HfMo$_2$S$_8$ (P-3m1) by HSE06+D3 -> volume per atom 26.2 Å^3/atom
InGaS3 (P61), -1.5% uniaxial strain along [0001] by PET-OMat-S (machine-learned potential) -> E$_{strained}$ − E$_{unstrained}$ 0.755 meV per atom, uniaxial tensile stress (negative in compression) -0.661 GPa